Calculated properties

GGA-PBEsol predicts that a K_Eu center in intermetallic EuPt4In in F-43m (1/4 substitution) has a DOS within ~0.4 eV of E_F of 1.256 states/eV per atom, a spin polarization near the Fermi level of 68.22 %, a M_tot per cell of 19.69 μ_B and a largest on-site spin moment of 6.586 μ_B.

HISS gives intermetallic HfTi4W in Cmmm a DOS within ~0.4 eV of E_F of 0.733 states/eV per atom and an energy relative to the composition-weighted average of Ti5W and Hf5W in their Cmmm forms of 15.91 meV/atom.

r2SCAN+rVV10 gives a V_Al^{0} center in Ti3Al (trititanium aluminide) in I4/mmm (supercell of 36 atoms) a DOS within ~0.4 eV of E_F of 1.043 states/eV per atom.

r2SCAN+D3(BJ)-ATM predicts that YAgCuIn in F-43m has a DOS within ~0.4 eV of E_F of 0.338 states/eV per atom.